Calculations on Ba2Pt in P-3m1 with PBE yield a formation energy of -0.7 eV per atom.

With r2SCAN, we obtain for ordered RhSn₀.₅Si₀.₅ in Pmmn a formation energy of -0.7 eV per atom.

With r2SCAN+U, we obtain for disodium molybdate (Na₂MoO₄) in Cmcm a formation energy of -2.1 eV per atom. When Na2MoO4 (Fd-3m) is measured, the formation enthalpy is -2.169 eV/atom (298 K).

Calculations on ThAs in Fm-3m with PBE yield a formation energy of -1.4 eV per atom.

Calculations on Ag3Te2S in Cmcm with r2SCAN+rVV10 yield a formation energy of 0.0 eV per atom.

Calculations on zirconium titanium silicide (Zr₃Ti₂Si₃) in P6₃/mcm with r2SCAN yield a formation energy of -0.9 eV per atom.

Calculations on barium aluminum tin fluoride (Ba₃AlSnF₅) in R3̄m with LDA yield a formation energy of -3.1 eV per atom.

Calculations on thallium molybdenum sulfide (Tl₂Mo₉S₁₁) in R3̄c with r2SCAN yield a formation energy of -0.8 eV per atom.

Calculations on the Ca-Zn compound Ca₂Zn in I4/mmm with r2SCAN yield a formation energy of -0.2 eV per atom.

With HSE06+D3, we obtain for ZnThAsN in P6₃mc a formation energy of -1.2 eV per atom.

Calculations on lithium rhodium fluoride (LiRhF₄) in P2₁/c with r2SCAN yield a formation energy of -2.3 eV per atom.

Calculations on yttrium molybdenum silicide (Y₃Mo₂Si₃) in P6₃/mcm with r2SCAN yield a formation energy of -0.5 eV per atom.

Calculations on BaSrC₂O₆ in P2₁/m with r2SCAN yield a formation energy of -2.5 eV per atom.

With r2SCAN+rVV10, we obtain for ThN₂H₂ in P2₁/m a formation energy of -1.1 eV per atom.

Calculations on NaSbCl₂F₄ in P1̄ with r2SCAN+rVV10 yield a formation energy of -2.2 eV per atom.

Calculations on K2B4N4S in P63/mmc with r2SCAN yield a formation energy of -1.3 eV per atom.

Calculations on rubidium indium bromide (RbIn₃Br₄) in Pmmn with r2SCAN+rVV10 yield a formation energy of -1.0 eV per atom.

Calculations on the K-Au-Sn compound KAu₃Sn₃ in Pmmn with r2SCAN yield a formation energy of -0.3 eV per atom.

Calculations on lead mercury iodide (Pb₇HgI₁₆) in C2/m with rev-vdW-DF2 yield a formation energy of -0.6 eV per atom.

Calculations on terbium tin carbide (Tb₃SnC) in Pm3̄m with r2SCAN yield a formation energy of -0.8 eV per atom.

With optB86b-vdW, we obtain for GaSbO4 in P-421m a formation energy of -1.7 eV per atom.

With r2SCAN+rVV10, we obtain for Cr2BrCl2F in Pm a formation energy of -1.6 eV per atom.

With r2SCAN, we obtain for ordered Hf₀.₅Zr₀.₅Ge in P2₁/c a formation energy of -0.8 eV per atom.

Calculations on niobium nitride (Nb₄N₅) in I4/m with r2SCAN yield a formation energy of -1.2 eV per atom.

With r2SCAN+rVV10, we obtain for the Li-Ba-Pt compound LiBaPt in P4/nmm a formation energy of -0.6 eV per atom.

With r2SCAN, we obtain for Nd4Ni2PbSb3 in Amm2 a formation energy of -1.0 eV per atom.

Calculations on cubic K2SnCl6 in Fm-3m with r2SCAN+rVV10 yield a formation energy of -1.8 eV per atom. Experimentally, it has a formation enthalpy of -1477 kJ/mol (298 K).

With r2SCAN+rVV10, we obtain for lead niobium selenide (PbNbSe₂) in P6̄m2 a formation energy of -0.8 eV per atom.

With r2SCAN, we obtain for ZrNF in Fdd2 a formation energy of -2.8 eV per atom.

Calculations on the Y-Rh-In compound YRhIn in P6̄2m with r2SCAN yield a formation energy of -0.8 eV per atom.

Calculations on alpha-sodium metaaluminate with r2SCAN yield a formation energy of -2.8 eV per atom. In the lab, NaAlO2 (Pna21) shows a formation enthalpy of -1136 kJ/mol (298 K).

Calculations on V2AlB5 in R-3m with r2SCAN yield a formation energy of -0.6 eV per atom.